Calculated properties

At the Boltzmann equation in PET-MAD (on a structure that the potential relaxed and DFT didn't) level, rhombohedral Bi2Se3 [R-3m] (temperature: 300) shows a free path beyond which half of the heat is carried at 300 K by the Boltzmann equation in a learned potential of 26.7 nm. At the GGA-PBEsol level, Ba1 Ge1 Li1 Sn1 [Cmcm] shows a phonon-limited resistivity at 300 K of 42 μΩ cm. At the r²SCAN level, Mg1 P2 Sn1 [Pmc21] shows a formation energy of -0.4 eV per atom. According to r2SCAN+rVV10, Al2 Mg1 Te4 [R-3m] has an energy above competing phases of 33 meV/atom.